DFT results

Formula & Case & Method & Remark & Result \\
\hline
formation of [Ge(C₂H₃NO₂)(OH)₄]²⁻ and 2 H₂O from [Ge(OH)₆]²⁻ and C₂H₅NO₂ in aqueous solution & ligand, in any protonation state: acetohydroxamate & ωB97M-V/SMD//B3LYP-D4 with no outer waters & not checked against measurements, and ωB97M-V/SMD's mean absolute error on binding constants is 9.3 log units & log K at 25 °C 9.5; ΔG°_rxn(25 °C) -54.0 kJ/mol \\
the aqueous equilibrium [Hf(OH)2(H2O)6]²⁺ + C3H6O3 ⇌ [Hf(C3H4O3)(H2O)6]²⁺ + 2 H2O & ligand, in any protonation state: L-lactate & ωB97M-V/SMD//B3LYP-D4 with no outer waters & not checked against measurements, and ωB97M-V/SMD's mean absolute error on binding constants is 9.3 log units & log K at 25 °C 6.4; ΔG°_rxn(25 °C) -36.3 kJ/mol \\
formation of [Sn(C₆H₅O₇)(OH)₃]²⁻ and 3 H₂O from [Sn(OH)₆]²⁻ and C₆H₈O₇ in aqueous solution & ligand, in any protonation state: citrate & ωB97M-V/SMD//B3LYP-D4 with no outer waters & not checked against measurements, and ωB97M-V/SMD's mean absolute error on binding constants is 9.3 log units & log K at 25 °C 25.4; ΔG°_rxn(25 °C) -145.1 kJ/mol \\
the aqueous equilibrium [Sn(OH)6]²⁻ + C6H6O2 ⇌ [Sn(C6H4O2)(OH)4]²⁻ + 2 H2O & ligand, in any protonation state: catecholate & r²SCAN-D4/SMD//B3LYP-D4 with no outer waters & not checked against measurements, and ωB97M-V/SMD's mean absolute error on binding constants is 9.3 log units & log K at 25 °C 11.7 \\
reaction [Zr(OH)₄(H₂O)₂] + C₇H₆O₂ ⇌ [Zr(C₇H₅O₂)(OH)₃(H₂O)₂] + H₂O in aqueous solution & ligand, in any protonation state: benzoate & ωB97M-V/C-PCM//B3LYP-D4 with no outer waters & not checked against measurements, and ωB97M-V/SMD's mean absolute error on binding constants is 9.3 log units & log K at 25 °C 5.6 \\